{"formula": "single Zn atom adsorbed on a suspended 2H-WS₂ monolayer", "xc": "HSE06", "remark": "a charge is only barely stable; such values missed their lab check", "transition level above valence band (+1/0) [eV]": 0.03, "transition level below conduction band (+1/0) [eV]": 2.34, "transition level relative to the vacuum level (+1/0) [eV]": -6.09}
{"formula": "rutile GeO2 (P42/mnm) with Ta on 2.08% of the Ge sites (7.5×10²⁰ cm⁻³)", "case": "periodic array of neutral dopants, at the undoped r2SCAN lattice, no spin-orbit coupling", "xc": "LAK on r2SCAN geometries", "remark": "not checked against measurements; one dopant per cell can't show mixed charge states; dopant states pin the Fermi level, so the carrier count is an estimate", "number of free electrons per dopant": 0.04}
{"formula": "hydrogenated amorphous silicon (a-Si:H) containing 10% hydrogen (H₁₂Si₁₀₈ supercell)", "case": "reaction Si-H + HCl → Si-Cl + H2 of one molecule with one Si-H bond, at one 1.5 Å bond picked as typical, with the attacked Si bonded to H at 1.50, Si at 2.38, Si at 2.39 and Si at 2.41 Å, and the leaving H to 1 Si", "xc": "PBE0-D3(BJ) on r2SCAN+rVV10 geometries", "remark": "the same calculation in r2SCAN+rVV10 missed its lab check on reaction energies; a learned potential made the glass; some cells of the glass have a lower form", "reaction energy (from the free gas and the empty glass, with the by-product removed to the gas, negative if favourable) [eV]": -0.29}
{"formula": "reaction Rh(hfac)(CO)2* → Rh(CO)2* + hfac* on Rh(211) precovered with 5.6 O per nm²", "case": "1.78 nm² cell, hfac: hexafluoroacetylacetonate", "xc": "rev-vdW-DF2", "remark": "this method missed its lab check on clean surfaces' barriers; DFT didn't follow the whole path", "activation barrier from the adsorbed reactant [eV]": 0.85, "energy of the transition state relative to the gas-phase reactant [eV]": -1.28}